{"formula": "C24H20I8N2", "sg": "#2", "xc": "r2SCAN+rVV10", "Bader partial charge averaged over C sites [e]": 0.08, "Bader partial charge averaged over H sites [e]": 0.09, "Bader partial charge averaged over N sites [e]": -1.33, "Bader partial charge averaged over I sites [e]": -0.14}
{"formula": "NiP3O9", "sg": "#2", "xc": "r2SCAN+U", "electron occupation of the 3d subshell per nickel atom": 8.1, "mean energy of the filled nickel 3d states measured from the valence band edge [eV]": -2.06, "electron occupation of the 3p subshell per phosphorus atom": 1.1, "mean energy of the filled phosphorus 3p states measured from the valence band edge [eV]": -5.94, "electron occupation of the 2p subshell per oxygen atom": 5.0, "mean energy of the filled oxygen 2p states measured from the valence band edge [eV]": -3.22}
{"formula": "CaAuIn", "sg": "Pnma", "xc": "r2SCAN meta-GGA", "E_f [eV atom⁻¹]": -0.8}
{"formula": "K4LiPu3O8 (potassium lithium plutonium oxide)", "sg": "#12", "xc": "r2SCAN+U", "total spin mag. moment incl. SO coupling [μB per formula unit]": 4.85}
{"formula": "LaCuNb2O7Cl", "sg": "#123", "xc": "r2SCAN+U", "E_f [eV atom⁻¹]": -2.8}
{"formula": "monoclinic Ba2CoSi2O7", "xc": "r2SCAN+U", "energy separation to the next valence band of the same spin [eV]": 0.42}
{"formula": "La12Fe6In", "sg": "Im-3", "xc": "r2SCAN meta-GGA", "DOS at E_F [per eV per atom]": 0.97}
{"formula": "intermetallic Fe3Co4Pt", "sg": "#123", "xc": "r2SCAN meta-GGA", "Re(ε) at 633 nm": -5.5, "imaginary part of the dielectric function at 633 nm": 22}
{"formula": "Sr2Pt6BP", "sg": "R-3m", "xc": "r2SCAN meta-GGA", "volume-normalised absorption cross-section of a small spherical particle in water over 400–700 nm [μm²/μm³]": 21, "volume-normalised absorption cross-section of a small spherical particle in water over 700–1350 nm [μm²/μm³]": 5.4}
{"formula": "Cu2Au5Al", "sg": "Pbam", "xc": "r2SCAN meta-GGA", "DOS at E_F [per eV per atom]": 0.28}
{"formula": "C6H10CuN8O6", "sg": "#2", "xc": "r2SCAN+rVV10", "electron occupation of the 3d subshell per copper atom": 9.3, "mean energy of the filled copper 3d states measured from the valence band edge [eV]": -2.35, "electron occupation of the 2p subshell per carbon atom": 1.5, "mean energy of the filled carbon 2p states measured from the valence band edge [eV]": -7.26, "electron occupation of the 2p subshell per oxygen atom": 4.6, "mean energy of the filled oxygen 2p states measured from the valence band edge [eV]": -3.95}
{"formula": "ZrNbGe (zirconium niobium germanide)", "sg": "#129", "xc": "r2SCAN meta-GGA", "absolute value of eQV_zz/h at the niobium nucleus [MHz]": 2.03, "maximum niobium nuclear quadrupole resonance (NQR) frequency [MHz]": 0.338, "Ge-site V_zz [×10²¹ V/m²]": -2.46, "quadrupole asymmetry parameter for germanium": 0.00, "absolute value of eQV_zz/h at the germanium nucleus [MHz]": 11.7, "maximum germanium nuclear quadrupole resonance (NQR) frequency [MHz]": 1.95}
{"formula": "PbVF5 (lead vanadium fluoride)", "sg": "#87", "xc": "r2SCAN+U", "CBM effective mass [m0]": 10.00}
{"formula": "HfTa2Se4S2", "sg": "#6", "xc": "r2SCAN+rVV10", "d(log moment)/d(log volume)": 0.62, "K [GPa]": 33.9}
{"formula": "Zn2InGa9", "sg": "P6/mmm", "xc": "r2SCAN meta-GGA", "average Bader volume of Zn [Å³]": 15.1, "average Bader volume of In [Å³]": 26.1, "average Bader volume of Ga [Å³]": 19.0}
{"formula": "CaNi2Ga3", "sg": "Cmcm", "xc": "r2SCAN meta-GGA", "Ca-3d N(E_F) per eV per Ca atom": 0.41, "Ni-3d N(E_F) per eV per Ni atom": 0.57, "Ga-4s N(E_F) per eV per Ga atom": 0.037, "Ga-4p N(E_F) per eV per Ga atom": 0.36}